Simulation summary

Task: estimate the rev-vdW-DF2 result for the reaction N2H4* → 2 NH2* on Mo/N-terminated β-Mo2N(001).
Answer: breaking N–N bond length in the transition state 1.76 Å, imaginary frequency of the transition state (magnitude, rigid slab) 551 1/cm, total net Bader charge of the adsorbed species in the TS geometry -0.16 e and change in forward activation energy on including zero-point energy -0.09 eV

Q: What does rev-vdW-DF2 give for N$_2$_ad → 2 N_ad on Ir(111)?
A: The breaking N–N bond length in the transition state is 1.79 Å, the imaginary frequency of the transition state (magnitude, rigid slab) is 563 1/cm, the total net Bader charge of the adsorbed species in the TS geometry is -1.05 e and the change in forward activation energy on including zero-point energy is -0.08 eV.

Q: What does rev-vdW-DF2 give for the surface reaction N$_2$H$_4$(ads) → 2 NH$_2$(ads) on Rh(111) with 1.3 preadsorbed acetylacetonate ligands per nm² (1.57 nm² cell, acac: acetylacetonate)?
A: The breaking N–N bond length in the transition state is 2.15 Å, the imaginary frequency of the transition state (magnitude, rigid slab) is 185 1/cm, the total net Bader charge of the adsorbed species in the TS geometry is -0.10 e and the change in forward activation energy on including zero-point energy is -0.14 eV.

Q: What does rev-vdW-DF2 give for the splitting of surface-bound N$_2$H$_4$ into 2 surface-bound NH$_2$ fragments on the (110) face of molybdenum already carrying 12.5 NH per square nanometer (1.12 nm² surface supercell) (remark: the barrier may be too high, as the path starts above the reactants' lowest state)?
A: The breaking N–N bond length in the transition state is 1.90 Å, the imaginary frequency of the transition state (magnitude, rigid slab) is 463 1/cm, the total net Bader charge of the adsorbed species in the TS geometry is -0.32 e and the change in forward activation energy on including zero-point energy is -0.12 eV.

Q: What does rev-vdW-DF2 give for the dissociation step *(CH3)2NNH2 → *N(CH3)2 + *NH2 on the (110) facet of W?
A: The breaking N–N bond length in the transition state is 1.83 Å, the imaginary frequency of the transition state (magnitude, rigid slab) is 526 1/cm, the total net Bader charge of the adsorbed species in the TS geometry is -0.21 e and the change in forward activation energy on including zero-point energy is -0.10 eV.